We ran PBEsol+D3(BJ) on GaAgCuBO4 (I-4, no. 82) (remark: doubtful: it includes the strain energy of another functional's geometry) and found that its energy of mixing ΔE_mix (reference states: Ag2GaBO4 and Cu2GaBO4, both in space group I-4) is -3.050 meV/atom.